Computed values

compound  symmetry  system  functional  electronic DOS in a window of about ±0.2 eV centered on the Fermi energy [states/eV per atom]
(10-10) Mg5Au surface  R32, no. 155  film 7.7 angstroms in thickness  r²SCAN  0.442